formula & case & functional & remark & atoms-in-molecules (AIM) charge on Ti with the core vacancy present and its charge counted [e] \\
\hline
clean rutile TiO₂(110) surface & surface Ti atom (bonded to 5 O, and to O of the adsorbate; 1.3 Å below the adsorbate-free surface's top heavy atom; one of 2 alike) beside reacted HCOOH (split into CHO2 (on Ti) and H (on O)), coverage = 0.87/nm2 & r²SCAN on r²SCAN+rVV10 geometries & other products may be lower; less sure, as electrons probably drifted into a level that the hole pulls down & 2.12 \\